Computed values

* In2SeS (space group P3m1): r²SCAN+rVV10 shifted to the HSE06 gap theoretical offset of the absorption onset above the band gap 1.07 eV, threshold energy for direct absorption of 10 per micrometer 2.28 eV, absorption coefficient at 589 nm from direct transitions 0.96 per μm, limiting efficiency of a 0.5-micrometre-thick solar cell based on the direct absorption spectrum 8.4 %
* Ce4WO10 (space group I4/m): r²SCAN+U shifted to the HSE06 gap theoretical offset of the absorption onset above the band gap 0.19 eV, threshold energy for direct absorption of 10 per micrometer 2.82 eV, absorption coefficient at 589 nm from direct transitions 7.2 per μm, limiting efficiency of a 0.5-micrometre-thick solar cell based on the direct absorption spectrum 24.9 %
* SrCaAs2 (space group P-62m): r²SCAN+rVV10 shifted to the HSE06 gap theoretical offset of the absorption onset above the band gap 1.36 eV, threshold energy for direct absorption of 10 per micrometer 2.55 eV, absorption coefficient at 589 nm from direct transitions 2.0 per μm, limiting efficiency of a 0.5-micrometre-thick solar cell based on the direct absorption spectrum 5.6 %
* Cs2Ce2SnSe6 (space group C2/m): r²SCAN+rVV10 shifted to the HSE06 gap theoretical offset of the absorption onset above the band gap 0.16 eV, threshold energy for direct absorption of 10 per micrometer 1.74 eV, absorption coefficient at 589 nm from direct transitions 0.13 per μm, limiting efficiency of a 0.5-micrometre-thick solar cell based on the direct absorption spectrum 24.8 %
* Ba3Rh2RuO9 (space group R3m): r²SCAN shifted to the HSE06 gap theoretical offset of the absorption onset above the band gap 0.11 eV, threshold energy for direct absorption of 10 per micrometer 1.65 eV, absorption coefficient at 589 nm from direct transitions 17 per μm, limiting efficiency of a 0.5-micrometre-thick solar cell based on the direct absorption spectrum 29.1 %
* AgZnInSe3 (space group Cm): r²SCAN+rVV10 shifted to the HSE06 gap theoretical offset of the absorption onset above the band gap 0.11 eV, threshold energy for direct absorption of 10 per micrometer 2.78 eV, absorption coefficient at 589 nm from direct transitions 6.4 per μm, limiting efficiency of a 0.5-micrometre-thick solar cell based on the direct absorption spectrum 26.7 %
* AgGaSnSe4 (space group I-4): r²SCAN+rVV10 shifted to the HSE06 gap theoretical offset of the absorption onset above the band gap 0.03 eV, threshold energy for direct absorption of 10 per micrometer 2.43 eV, absorption coefficient at 589 nm from direct transitions 4.8 per μm, limiting efficiency of a 0.5-micrometre-thick solar cell based on the direct absorption spectrum 26.8 %
* SrZnAsH (space group P3m1): r²SCAN shifted to the HSE06 gap theoretical offset of the absorption onset above the band gap 0.25 eV, threshold energy for direct absorption of 10 per micrometer 2.67 eV, absorption coefficient at 589 nm from direct transitions 0.00 per μm, limiting efficiency of a 0.5-micrometre-thick solar cell based on the direct absorption spectrum 14.9 %
* Cs2PtI4Br2 (space group I4/mmm): r²SCAN+rVV10 shifted to the HSE06 gap theoretical offset of the absorption onset above the band gap 0.81 eV, threshold energy for direct absorption of 10 per micrometer 2.30 eV, absorption coefficient at 589 nm from direct transitions 4.9 per μm, limiting efficiency of a 0.5-micrometre-thick solar cell based on the direct absorption spectrum 12.2 %
* RbTl(SeH)2 (space group I4/m): r²SCAN+rVV10 shifted to the HSE06 gap theoretical offset of the absorption onset above the band gap 0.43 eV, threshold energy for direct absorption of 10 per micrometer 3.34 eV, absorption coefficient at 589 nm from direct transitions 0.00 per μm, limiting efficiency of a 0.5-micrometre-thick solar cell based on the direct absorption spectrum 7.9 %
* BeAs2 (space group P21/c): r²SCAN shifted to the HSE06 gap theoretical offset of the absorption onset above the band gap 0.19 eV, threshold energy for direct absorption of 10 per micrometer 2.71 eV, absorption coefficient at 589 nm from direct transitions 4.2 per μm, limiting efficiency of a 0.5-micrometre-thick solar cell based on the direct absorption spectrum 26.2 %
* AgMg(CO3)2 (space group P-1): r²SCAN shifted to the HSE06 gap theoretical offset of the absorption onset above the band gap 0.12 eV, threshold energy for direct absorption of 10 per micrometer 2.35 eV, absorption coefficient at 589 nm from direct transitions 0.71 per μm, limiting efficiency of a 0.5-micrometre-thick solar cell based on the direct absorption spectrum 19.0 %